DFT results

Calculations on I41/amd Mg2NF(001) on F-43m DyNiSb(100) with r²SCAN+rVV10 yield a W_sep of 1.06 J m⁻², a shortest interatomic distance across the interface of 1.95 angstrom and a dipole potential step across the interface of -1.47 eV.
With r²SCAN+rVV10, we obtain for cubic CaO(100) covered by tetragonal TlAlF4(001) a W_sep of 0.259 J m⁻², a shortest interatomic distance across the interface of 3.18 angstrom and a dipole potential step across the interface of 0.140 eV.
Calculations on I41/amd ScVO4(100) on I-42d AgAlTe2(101) with r²SCAN+rVV10 yield a W_sep of 0.447 J m⁻², a shortest interatomic distance across the interface of 1.80 angstrom and a dipole potential step across the interface of -0.252 eV.
With r²SCAN+rVV10, we obtain for R-3 CaSnO3(01-12) on P42/nmc HfO2(101) a W_sep of 1.68 J m⁻², a shortest interatomic distance across the interface of 2.01 angstrom and a dipole potential step across the interface of -1.77 eV.
With r²SCAN+rVV10, we obtain for P4/mmm Ba2Nb5O9(001) on Cmcm HfSi2(010) a W_sep of 2.17 J m⁻² and a shortest interatomic distance across the interface of 2.14 angstrom.
Calculations on orthorhombic Cu3Sn(100) covered by rhombohedral HgIn(01-12) with r²SCAN+rVV10 yield a W_sep of 1.40 J m⁻², a shortest interatomic distance across the interface of 2.70 angstrom and a work function of HgIn minus that of Cu3Sn of -0.665 eV.
Calculations on Im-3m Na(100) on Fm-3m ThP(100), fit 2 with r²SCAN+rVV10 yield a W_sep of 0.582 J m⁻², a shortest interatomic distance across the interface of 2.74 angstrom and a work function of Na minus that of ThP of -0.163 eV.
With r²SCAN+rVV10, we obtain for rhombohedral Al4C3(0001) covered by cubic MgRh2O4(111) a W_sep of 2.29 J m⁻², a shortest interatomic distance across the interface of 1.87 angstrom and a dipole potential step across the interface of -1.29 eV.
With r²SCAN+rVV10, we obtain for orthorhombic SrCaSi(001) covered by hexagonal CuI(10-10) a W_sep of 1.14 J m⁻², a shortest interatomic distance across the interface of 2.20 angstrom and a dipole potential step across the interface of 1.34 eV.
Calculations on P63/mmc ScTe(10-13) on P-1 Nb2Se9(010) with r²SCAN+rVV10 (remark: this method failed a lab check: work of separation) yield a W_sep of 1.90 J m⁻².
With r²SCAN+rVV10, we obtain for orthorhombic Fe3Al2Si4(021) covered by cubic Nb(100) a W_sep of 4.60 J m⁻², a shortest interatomic distance across the interface of 2.36 angstrom and a work function of Nb minus that of Fe3Al2Si4 of -1.13 eV.
With r²SCAN+rVV10, we obtain for tetragonal CuAlS2(101) covered by orthorhombic Bi2Al4O9(010) a W_sep of 0.572 J m⁻², a shortest interatomic distance across the interface of 1.76 angstrom and a dipole potential step across the interface of -1.57 eV.